Calculated properties

crystal & symmetry & system & theory & remark & ¹⁷⁷Hf isotropic hyperfine parameter a_iso [MHz] & dipolar ¹⁷⁷Hf hyperfine coupling constant T (A∥ = a_iso + 2T) [MHz] \\
\hline
monoclinic HfO2 & P21/c & W on Hf's site next to Zr on Hf's site, charge 0, spin 1, about C1 symmetry, nucleus: Hf with 7 O at 2.04 to 2.25 Å, 3.41 Å from the atom with the most spin & r2SCAN on HSE06 geometries & hardly checked against measurements for such a metal; the isotropic part lacks core polarization & 8.46 & 0.27 \\